Pca2_1 Hf0.5Zr0.5O2(111) ferroelectric capacitor with Ir(111) electrodes under short-circuit boundary conditions, 6 cation planes thick, ordered alloy, fcc Ir strained to fit the film, abrupt single-domain model, polarization counted from cubic fluorite, with 1 O removed for each outermost cation at its top interface, polarized toward the top interface, planes counted from the interface that the polarization points away from; r2SCAN+rVV10 (remark: not checked against measurements); local density of states at the Fermi energy in cation plane 1: 0.051 per eV per cation; local density of states at the Fermi energy in cation plane 2: 0.0031 per eV per cation; local density of states at the Fermi energy in cation plane 3: 0.00020 per eV per cation; local density of states at the Fermi energy in cation plane 4: 0.00038 per eV per cation; local density of states at the Fermi energy in cation plane 5: 0.0085 per eV per cation; local density of states at the Fermi energy in cation plane 6: 0.16 per eV per cation
wurtzite-phase Al0.67Sc0.33N (0001) layer between two grounded Ti-terminated TiN (111) contacts, 8 cation planes thick, ordered alloy with zigzag chains of the rarer cation, rock-salt TiN strained to fit the film, abrupt single-domain model, with Al in place of all the outermost cations at its top interface, polarized away from the top interface, planes counted from the interface that the polarization points away from; r2SCAN+rVV10 (remark: not checked against measurements; the electrode is strained by up to 5.6%); local density of states at the Fermi energy in cation plane 1: 0.025 per eV per cation; local density of states at the Fermi energy in cation plane 2: 0.0080 per eV per cation; local density of states at the Fermi energy in cation plane 3: 0.00061 per eV per cation; local density of states at the Fermi energy in cation plane 4: 9.2e-05 per eV per cation; local density of states at the Fermi energy in cation plane 5: 0.00020 per eV per cation; local density of states at the Fermi energy in cation plane 6: 0.0011 per eV per cation
short-circuited IrAl(110)/wurtzite AlN(0001)/IrAl(110) capacitor, 8 cation planes thick, CsCl-type IrAl strained to fit the film, abrupt single-domain model, polarized from bottom to top, with one N vacancy in the outermost layer at the top interface, one per 83 Å², neutral cell, planes counted from the interface that the polarization points away from; r2SCAN+rVV10 (remark: not checked against measurements; the electrode is strained by up to 5.8%); local density of states at the Fermi energy in cation plane 1: 0.0040 per eV per cation; local density of states at the Fermi energy in cation plane 2: 0.00049 per eV per cation; local density of states at the Fermi energy in cation plane 3: 4.6e-05 per eV per cation; local density of states at the Fermi energy in cation plane 4: 1.1e-05 per eV per cation; local density of states at the Fermi energy in cation plane 5: 3.3e-05 per eV per cation; local density of states at the Fermi energy in cation plane 6: 0.00035 per eV per cation
a shorted capacitor of wurtzite Ga0.67Sc0.33N (0001) between Zr(0001) electrodes, 8 cation planes thick, ordered alloy with zigzag chains of the rarer cation, hcp Zr strained to fit the film, single domain, planes counted from the interface that the polarization points away from; r2SCAN+rVV10 (remark: not checked against measurements; an interface reacted); local density of states at the Fermi energy in cation plane 1: 0.25 per eV per cation; local density of states at the Fermi energy in cation plane 2: 0.019 per eV per cation; local density of states at the Fermi energy in cation plane 3: 0.0019 per eV per cation; local density of states at the Fermi energy in cation plane 4: 0.00031 per eV per cation; local density of states at the Fermi energy in cation plane 5: 0.00086 per eV per cation; local density of states at the Fermi energy in cation plane 6: 0.0086 per eV per cation
short-circuited metal-insulator-metal stack (metal: Mo(110), insulator: wurtzite Al0.67Sc0.33N(0001)), 8 cation planes thick, ordered alloy with zigzag chains of the rarer cation, bcc Mo strained to fit the film, abrupt single-domain model, with Al in place of the metal of the electrode's first plane at its top interface, polarized away from the top interface, planes counted from the interface that the polarization points away from; r2SCAN+rVV10 (remark: not checked against measurements; an electrode reconstructed); local density of states at the Fermi energy in cation plane 1: 0.044 per eV per cation; local density of states at the Fermi energy in cation plane 2: 0.0033 per eV per cation; local density of states at the Fermi energy in cation plane 3: 0.00090 per eV per cation; local density of states at the Fermi energy in cation plane 4: 0.00015 per eV per cation; local density of states at the Fermi energy in cation plane 5: 0.00028 per eV per cation; local density of states at the Fermi energy in cation plane 6: 0.0013 per eV per cation
short-circuited capacitor of tetragonal P4mm PbTiO3 (001) between a SrO-terminated SrRuO3(001) bottom electrode and an Au(001) top electrode, slab of 17 cation planes, TiO2-terminated, cubic perovskite SrRuO3 and fcc Au strained to fit the film, sharp single-domain model, P directed toward the bottom interface, planes indexed from the top; r2SCAN+rVV10 (remark: not checked against measurements; the top electrode is strained by up to 5.7%); local density of states at the Fermi energy in cation plane 1: 0.019 per eV per cation; local density of states at the Fermi energy in cation plane 2: 0.0069 per eV per cation; local density of states at the Fermi energy in cation plane 3: 0.0019 per eV per cation; local density of states at the Fermi energy in cation plane 4: 0.00039 per eV per cation; local density of states at the Fermi energy in cation plane 5: 0.00012 per eV per cation; local density of states at the Fermi energy in cation plane 6: 3.8e-05 per eV per cation
tetragonal P4mm PbTiO3(001) ferroelectric capacitor with Al(001) electrodes under short-circuit boundary conditions, 16 cation planes thick, ending in TiO2 below and PbO above, fcc Al strained to fit the film, abrupt single-domain model, polarized away from the top interface, planes counted from the interface that the polarization points away from; r2SCAN+rVV10 (remark: not checked against measurements; an electrode reconstructed); local density of states at the Fermi energy in cation plane 1: 0.038 per eV per cation; local density of states at the Fermi energy in cation plane 2: 0.014 per eV per cation; local density of states at the Fermi energy in cation plane 3: 0.0017 per eV per cation; local density of states at the Fermi energy in cation plane 4: 0.0016 per eV per cation; local density of states at the Fermi energy in cation plane 5: 0.00040 per eV per cation; local density of states at the Fermi energy in cation plane 6: 0.026 per eV per cation
a shorted capacitor of polar (Pca21) Hf0.5Zr0.5O2 (001) between Si-ended CoSi2(001) electrodes, 8 cation planes thick, ordered alloy, fluorite-type CoSi2 strained to fit the film, abrupt single-domain model, polarization counted from cubic fluorite, with 1/2 O removed and 1/2 N added for each outermost cation at its top interface, polarized toward the top interface, planes counted from the interface that the polarization points away from; r2SCAN+rVV10 (remark: not checked against measurements; the electrode is strained by up to 5.1%); local density of states at the Fermi energy in cation plane 1: 0.039 per eV per cation; local density of states at the Fermi energy in cation plane 2: 0.0041 per eV per cation; local density of states at the Fermi energy in cation plane 3: 0.00016 per eV per cation; local density of states at the Fermi energy in cation plane 4: 1.1e-05 per eV per cation; local density of states at the Fermi energy in cation plane 5: 2.1e-05 per eV per cation; local density of states at the Fermi energy in cation plane 6: 0.00024 per eV per cation
MFM capacitor at V = 0 (film: Pca21 Hf0.5Zr0.5O2 (001), both electrodes: RuO2 (100) with O termination), 8 cation planes thick, ordered alloy, rutile RuO2 strained to fit the film, abrupt single-domain model, polarization counted from cubic fluorite, with 1/2 H added for each outermost cation at its top interface, polarized away from the top interface, planes counted from the interface that the polarization points away from; r2SCAN+rVV10 (remark: not checked against measurements); local density of states at the Fermi energy in cation plane 1: 0.031 per eV per cation; local density of states at the Fermi energy in cation plane 2: 0.0016 per eV per cation; local density of states at the Fermi energy in cation plane 3: 0.00014 per eV per cation; local density of states at the Fermi energy in cation plane 4: 1.1e-05 per eV per cation; local density of states at the Fermi energy in cation plane 5: 1.3e-05 per eV per cation; local density of states at the Fermi energy in cation plane 6: 0.00016 per eV per cation
MFM capacitor at V = 0 (film: Pca21 Hf0.5Zr0.5O2 (001), both electrodes: IrO2 (100) with O termination), 8 cation planes thick, ordered alloy, rutile IrO2 strained to fit the film, abrupt single-domain model, polarization counted from cubic fluorite, with 1/2 O added and 1/2 H added for each outermost cation at its top interface, polarized toward the top interface, planes counted from the interface that the polarization points away from; r2SCAN+rVV10 (remark: not checked against measurements); local density of states at the Fermi energy in cation plane 1: 0.060 per eV per cation; local density of states at the Fermi energy in cation plane 2: 0.0044 per eV per cation; local density of states at the Fermi energy in cation plane 3: 0.00052 per eV per cation; local density of states at the Fermi energy in cation plane 4: 3.6e-05 per eV per cation; local density of states at the Fermi energy in cation plane 5: 2.3e-05 per eV per cation; local density of states at the Fermi energy in cation plane 6: 0.00014 per eV per cation
short-circuited IrAl/PbZr0.5Ti0.5O3/IrAl (001) heterostructure with Ir-terminated IrAl and with PbZr0.5Ti0.5O3 in the tetragonal P4mm phase, 17 cation planes thick, ending in (Zr,Ti)O2, ordered alloy, CsCl-type IrAl strained to fit the film, abrupt single-domain model, planes counted from the interface that the polarization points away from; r2SCAN+rVV10 (remark: not checked against measurements; the electrode is strained by up to 5.7%); local density of states at the Fermi energy in cation plane 1: 0.049 per eV per cation; local density of states at the Fermi energy in cation plane 2: 0.0032 per eV per cation; local density of states at the Fermi energy in cation plane 3: 0.0018 per eV per cation; local density of states at the Fermi energy in cation plane 4: 0.00011 per eV per cation; local density of states at the Fermi energy in cation plane 5: 5.5e-05 per eV per cation; local density of states at the Fermi energy in cation plane 6: 4e-06 per eV per cation